DFT (r2SCAN) gives C7H3N4I (P21) a r2SCAN gap without SOC of 2.77 eV.
DFT (r2SCAN) gives the bismuth palladium oxide Bi2PdO4 (P4/ncc, No. 130) a r2SCAN gap without SOC of 0.26 eV.